Calculated properties

Crystal & Space group & Case & Theory & Remark & Result \\
\hline
ZnCuS2 & Pmc21, orthorhombic & - & DFT (PBE) & - & electronic density of states near the Fermi level (within about 0.2 eV) 0.674 states/eV per atom \\
PbRb2O3 & Cmc21, orthorhombic & ε_biax = -3% in the (001) plane & revPBE+D3(BJ) & - & calculated minimum direct band gap 1.450 eV \\
HgCdTe2 & P3m1, trigonal & P3m1 ordered phase, 50% dissimilar pairs & PET-MAD-S 1.6 (machine-learned potential) & - & V/N 35 Å3/atom \\
CdI2 & - & sheet, +2.25% biaxial strain in its plane & DFT (PBEsol) & without LO-TO splitting & highest phonon wavenumber at q = 0 (without LO–TO splitting) 138 cm⁻¹ \\
niobium(IV) carbide & P63/mmc, hexagonal & - & rev-vdW-DF2 & - & electronic density of states near the Fermi level (within about 0.2 eV) 0.461 states/eV per atom; Fermi velocity averaged over the Fermi surface 5.830 10⁵ m/s \\
Sn5Ge4Si & Cm, monoclinic & uniaxial [010] strain of +2% & GFN1-xTB (tight binding) & - & E_strain 2.023 meV atom⁻¹; axial stress under uniaxial loading (tensile positive) 1.081 GPa \\
In2AlAsSb2 & Imm2 & -4.5% biaxial strain in the (001) plane & DFT (PBE) & - & min. optical phonon freq. at Γ (imag. as negative) 32.74 cm⁻¹ \\
Co3NiSi8 & C2/m & +3% biaxial strain in the (100) plane & PET-OMat-S (machine-learned potential) & - & V/N 13 Å3/atom \\